Calculated properties

| Compound | Symmetry | System | Theory | Surface energy per unit area [J m-2] |
|---|---|---|---|---|
| calcium copper germanide (CaCu6Ge2) | #63 | (113) face | r²SCAN | 1.1 |